formula & space group & system & theory & remark & result & experiment \\
\hline
amorphous In-Ga mixed oxide with a molar In-to-Ga ratio of 1:5 & - & hydroxyl's O at interstitial H (charge +1) & LAK ΔSCF on r2SCAN geometries & a learned potential made the glass; without the cell's charged background, about 0.2 eV higher per unit of positive charge; some sites include a lasting rearrangement of the glass & core-level O 1s binding-energy shift (relative to its element's mean in the defect-free film, mean over 32 sites) 1.42 eV; core-level O 1s binding-energy shift (relative to its element's mean in the defect-free film, lowest of 32 sites) 0.27 eV; core-level O 1s binding-energy shift (relative to its element's mean in the defect-free film, highest of 32 sites) 2.10 eV; core-level O 1s binding-energy shift (relative to its element's mean in the defect-free film, mean over the 14 sites where it's bonded to 2 Ga) 1.56 eV; core-level O 1s binding-energy shift (relative to its element's mean in the defect-free film, mean over the 5 sites where it's bonded to 2 In and 1 Ga) 1.49 eV; core-level O 1s binding-energy shift (relative to its element's mean in the defect-free film, mean over the 9 sites where it's bonded to 1 In and 1 Ga) 1.12 eV & - \\
Ni diffusion in bulk Cu & - & - & RPBE & the same calculation in r2SCAN missed its lab check & migration barrier of the pair of substitutional Ni and a vacancy on Cu sites 0.99 eV & - \\
rutile titania & P4₂/mnm & Os atom occupying a Ti lattice site, charge +3, spin 1/2, about D2h symmetry & r2SCAN on HSE06 geometries & - & net spin on all the O atoms 0.29 electrons; net spin on all the Os atoms 0.64 electrons; net spin on all the Ti atoms 0.07 electrons & - \\
α-cristobalite SiO2(101) with 4.9 single silanols per nm² & - & band of the umbrella of CH3 bonded to Hf (one mode per cell) at the reacting site after the step O-H* + Hf(MeCp)2Me(OMe) → O-Hf(MeCp)2Me* + MeOH, 1.6 nm² cell & r2SCAN+rVV10 & such values missed their lab check in r2SCAN+rVV10; the product may have lower forms & harmonic wavenumber 1145 cm-1; harmonic wavenumber with D in place of H 886 cm-1 & - \\
shorted parallel-plate capacitor made of (0001)-oriented WZ AlN and (111)-oriented, titanium-terminated TiN electrodes & - & 8 cation planes thick, rock-salt TiN strained to fit the film, abrupt single-domain model, with 1/3 N removed for each outermost cation at its top interface, polarized toward the top interface, at the interface that the polarization points toward & r2SCAN+rVV10 & not checked against measurements; the film reconstructed here & distance from the film's outermost cations to the electrode's first plane 2.22 Å; buckling of the electrode's first plane 0.01 Å; Bader charge of the nearer half of the electrode 4.95 e/nm²; mean Bader charge of the film's outermost N -2.42 e; greatest height of the film's N beyond its outermost cations -0.69 Å & - \\
isolated Ni adatom at the A-type step (square microfacet) of Ir(111) & - & - & RPBE & the same calculation in r2SCAN+rVV10 missed its lab check on metal adatoms; functionals disagree on its spin & adsorption energy at the step's foot, from the free atom (negative if bound) -4.445 eV & - \\
zinc-blende carborundum & - & Sc atom occupying a Si lattice site, in its lowest form at each charge & HSE06 hybrid DFT & not checked against measurements & transition level above valence band (0/-1) 0.57 eV; pressure coefficient of the transition level's height above the valence band (0/-1) 4 meV/GPa; pressure coefficient of the transition level's depth below the conduction band (0/-1) -7 meV/GPa & SiC (6H, P63mc): defect level above the valence band 0.55 eV (for Sc, acceptor, thermal ionisation energy, one of two values, Hall or admittance spectroscopy) \\
amorphous Ga-Zn mixed oxide with a molar Ga-to-Zn ratio of 1:1 & - & O atom (bonded to 2 Ga and 1 Zn; 3.81 Å from the defect) at interstitial H (charge -1; as a hydroxyl; nearest metals Ga at 2.5 Å, Zn at 2.6 Å, Zn at 2.7 Å, Ga at 2.7 Å and Ga at 3.6 Å) & r2SCAN meta-GGA & such values missed their lab check; a learned potential made the glass; metals trap two of the electrons; includes a lasting rearrangement of the glass & quadrupole coupling C_Q of ¹⁷O -3.39 MHz; field-gradient asymmetry η 0.82 & - \\
amorphous In-Ga mixed oxide with a molar In-to-Ga ratio of 3:1 & - & O atom (bonded to 2 In and 1 Ga; 2.73 Å from the defect) at two interstitial H from a split H2 (charge 0; as one H on metal and a hydroxyl; the metals nearest to either H are In at 1.9 Å, In at 2.4 Å, Ga at 2.4 Å, In at 2.5 Å and In at 2.9 Å) & r2SCAN meta-GGA & not checked against measurements; a learned potential made the glass; with the core hole its sign may differ & initial-state O 1s binding-energy shift (relative to its element's mean in the defect-free film) -0.38 eV; initial-state O 1s binding-energy shift (relative to the same atom without the defect) -0.32 eV & - \\
Pt(111)/wz-Al₀.₆₇Sc₀.₃₃N(0001)/Pt(111) heterostructure under short-circuit conditions & - & 8 cation planes thick, ordered alloy with zigzag chains of the rarer cation, fcc Pt strained to fit the film, abrupt single-domain model, with Ti in place of the metal of the electrode's first plane at its top interface, polarized toward the top interface, at the interface that the polarization points away from & r2SCAN+rVV10 & not checked against measurements; an electrode reconstructed & areal density of contacts from the film's N to the electrode's Pt 10.9 per nm²; shortest length of contacts from the film's N to the electrode's Pt 2.09 Å; mean length of contacts from the film's N to the electrode's Pt 2.13 Å; areal density of contacts from the film's Sc to the electrode's Pt 14.5 per nm²; shortest length of contacts from the film's Sc to the electrode's Pt 2.64 Å; mean length of contacts from the film's Sc to the electrode's Pt 3.30 Å & - \\
amorphous In-Ga-Zn oxide (In:Ga:Zn = 3:1:1) & - & In atom (neighbours O at 2.14, 2.15, 2.20, 2.20 and 2.31 Å; H at 1.89 Å; nearest metal Zn at 3.05 Å; 1.89 Å from the defect) at interstitial H (charge -1; as H on metal; nearest metals In at 1.9 Å, In at 2.2 Å, Ga at 2.8 Å, Zn at 2.9 Å and In at 2.9 Å) & r2SCAN meta-GGA & not checked against measurements; a learned potential made the glass; usually not the lowest form at this charge; without the cell's charged background, about 0.2 eV higher per unit of positive charge; with the core hole its sign may differ & initial-state In 1s binding-energy shift (relative to its element's mean in the defect-free film) -0.29 eV; initial-state In 1s binding-energy shift (relative to the same atom without the defect) -0.43 eV & - \\
niobium metal (Nb) & Im-3m & substitutional K & r2SCAN meta-GGA & not checked against measurements & solution energy (against bulk K) 5.45 eV & - \\
MgZnO₂ (Pmc21) with Cl replacing 3.12% of the O atoms, i.e. 1.3×10²¹ Cl atoms per cm³ & - & ordered alloy, periodic array of neutral dopants, site beside 2 Mg and 2 Zn, at the undoped r2SCAN lattice, site symmetry m, no spin-orbit coupling & r2SCAN meta-GGA & the same calculation in HSE06 missed its lab check; another form is close in energy, and other methods may prefer it & Fermi level above the valence band edge 3.786 eV; rise of the absorption edge 1.141 eV; optical effective mass of the electrons 0.511 m_e; unscreened plasma energy 1.89 eV & - \\
Pca2₁ HfO₂ with 6.25% Ag on cation sites, compensated by vacancies on 4.69% of O sites & - & stress-free, one quasi-random Hf30Ag2O61 cell, single domain, axis 1 the long one and 3 along the polarization as counted from fluorite & r2SCAN+rVV10 & not checked against measurements & elastic constant C11 316 GPa; elastic constant C22 370 GPa; elastic constant C33 389 GPa; elastic constant C23 131 GPa; elastic constant C13 123 GPa; elastic constant C12 150 GPa & - \\
the reaction Al(C2H5)3* → Al(C2H5)2* + C2H5* on Al-terminated RuAl(100) precovered with 11.2 F per nm² & - & 1.07 nm² cell & rev-vdW-DF2 & the layer rearranges into a higher form than its reference, and a lower one may exist & Al-C distance in the transition state (breaking bond) 3.17 Å; magnitude of the transition state's imaginary frequency (rigid slab) 53 cm-1; net Bader charge on the adsorbate in the transition state 0.28 e; zero-point correction to the forward barrier -0.01 eV & - \\
amorphous In-Ga oxide (In:Ga = 1:2) & - & O vacancy (charge +1; the missing O was bonded to 3 Ga; nearest metals Ga at 1.6 Å, Ga at 1.8 Å, Ga at 2.1 Å, In at 3.1 Å and Ga at 3.6 Å) & HSE06 on r2SCAN geometries & not checked against measurements; a learned potential made the glass; it may ionize in a larger cell; this form is never the stable one in HSE06 & standard deviation of the whole ESR pattern from In, Ga and H hyperfine splittings 50.1 mT; standard deviation of the whole ESR pattern from In, Ga and H hyperfine splittings (without the nucleus that adds most) 38.0 mT; participation ratio of the spin (as a share of a cell of about 180 atoms) 0.054 & - \\
Ga substituting for Si near the Si₃N₄/GaN interfaces on both polar faces & - & 5.6 Å into the amorphous Si3N4 from interface 1, the Ga face, (0001), of GaN against Si3N4, at a site bonded to 4 N & HISS & one site in one model; a metastable level in HSE06; the same calculation in HSE06 missed its lab check & transition level above valence band of GaN (0/-1) 2.00 eV & - \\
NiI2 adsorbed on Al-terminated Ni2Al3(10-11) & - & - & RPBE//rev-vdW-DF2 & the same calculation in rev-vdW-DF2 missed its lab check on binding energies & harmonic free energy of adsorption at 10 Pa (200 °C) -3.16 eV; harmonic free energy of adsorption at 10 Pa (300 °C) -2.89 eV; harmonic free energy of adsorption at 10 Pa (400 °C) -2.61 eV & - \\
GaAs & F-43m & Zn on Ga's site at the perfect screw dislocation, Burgers vector 1/2⟨110⟩, line along ⟨110⟩, core structure: glide set, reconstructed with a double period, one defect per 16.0 Å of line & HSE06 on r2SCAN geometries & the same calculation in r2SCAN missed its lab check in Si & binding energy to the dislocation (positive if they attract, Fermi level 0.17 eV above the valence band) 0.97 eV; binding energy to the dislocation (positive if they attract, Fermi level 1.16 eV above the valence band) 0.26 eV & - \\
Pca2₁ HfO₂ with 18.8% Pr on cation sites, compensated by vacancies on 4.69% of O sites & - & stress-free, one quasi-random Hf26Pr6O61 cell, single domain, axis 1 the long one and 3 along the polarization as counted from fluorite & DFT (PBEsol) & not checked against measurements; the polar phase is strongly distorted & elastic constant C11 337 GPa; elastic constant C22 348 GPa; elastic constant C33 346 GPa; elastic constant C23 131 GPa; elastic constant C13 116 GPa; elastic constant C12 130 GPa & - \\
MgSiO₃ in non-crystalline form & - & one Ar atom, at one cell's bottleneck, in a ring of 5 Mg, 2 Si and 7 O atoms, centred 1.27 Å from the nearest atom of the undisturbed glass, closest contact Ar to O 2.48 Å & rev-vdW-DF2 on r2SCAN+rVV10 geometries & not checked against measurements; a learned potential made the glass; bonds of the glass change & barrier to permeation (highest point of the easiest path through the glass, relative to the free gas) 2.90 eV; barrier to diffusion (highest point of the easiest path through the glass, relative to the lowest site) 2.84 eV & - \\
transition state of the gas-phase protolysis MoO2F2 + (CH3)2NNH2 → MoO2(CH3N(CH3)NH)F + HF & - & singlet path & ωB97X-D3(BJ) & - & H-F distance (forming bond) 1.14 Å; H-F Mayer bond order (forming bond) 0.52 & - \\
Zr at the coincidence interface of Cu(111) with Al-terminated α-Al2O3(0001) & - & one solute atom per 0.72 nm², matched at 13:4 surface cells, rotated by 13.9°, Al2O3 strained by -4.2% and -4.2% & r2SCAN meta-GGA & this method missed its lab check; an idealized interface, with no sites tried inside the Al2O3; the cell's two interfaces act on each other across the thin layer; the fracture surfaces are metastable & Rice-Wang change in the work of separation per solute atom (negative if embrittling) (solute on the Cu fracture surface) 1.35 eV; change in the work of separation per area (solute on the Cu fracture surface) 0.30 J/m² & - \\
diamond-structure Ge (Fd-3m) in which Be replaces 1.56% of the atoms (N_Be = 6.8×10²⁰ cm⁻³) & - & periodic array of neutral dopants, at the undoped r2SCAN lattice & r2SCAN meta-GGA & not checked against measurements & computed change in the band gap from the dopants' lattice strain alone 0.026 eV & - \\